compound	space group	theory	result
ZnAlBS₄	I4̄, No. 82	r2SCAN	density 2.93 g/cm³; energy above competing phases 28 meV/atom; cohesive energy 4.19 eV/atom
TiMoN₂	P6̄m2, No. 187	r2SCAN	energy of formation -1.1 eV/atom